Calculated properties

| compound | symmetry | case | method | remark | result | measured |
|---|---|---|---|---|---|---|
| rock-salt SrTe | Fm-3m | - | DFT (PBEsol) | - | unit-cell edge length a 6.614 Å; theoretical density 4.940 g cm⁻³; ⟨d_NN⟩ 3.307 Å; shortest center-to-vertex distance in the Sr coordination polyhedron 3.307 Å; longest Sr–neighbour distance in the first coordination sphere 3.307 Å | a = 6.66 Å (cF8), density 4.83 g/cm³ (rock-salt) |
| CuSbTe2 | R3m | - | DFT (PBE) | - | unit-cell edge length a 4.419 Å; cell parameter along the c axis 23.13 Å; theoretical density 5.611 g cm⁻³; ⟨d_NN⟩ 2.709 Å | - |
| TiSrO2 | R3m | - | MACE-MPA-0 (machine-learned potential) | - | bulk modulus B_0 80 GPa | - |
| HfZrMo2N4 | Pmm2 | - | MACE-MPA-0 (machine-learned potential) | doubtful: it relaxed to a cell whose proportions differ from the given one's by over 8%; without LO-TO splitting | highest optical phonon frequency at Γ 504 cm-1 | - |
| NbTiSi2 | Pmm2 | - | DFT-LDA | - | near-Fermi-level density of states (DOS, window half-width ≈ 0.2 eV) 0.590 states/eV per atom; average Fermi velocity 4.548 10⁵ m/s | - |
| Zn3CdTe4 | Cm | pressure: 12 GPa | PBE+D3(BJ) | - | computed smallest direct gap 1.081 eV | - |
| Nb2CAs MAX phase | P6_3/mmc | ε_biax = -1.2% in the (0001) plane | LDA+SOC | - | near-Fermi-level density of states (DOS, window half-width ≈ 0.2 eV) 0.379 states/eV per atom | - |
| Sc2Ge2Te5 | P-3m1 | uniaxial [11-20] strain of +1% | rev-vdW-DF2 | - | average volume per atom 28.7 Å^3/atom | - |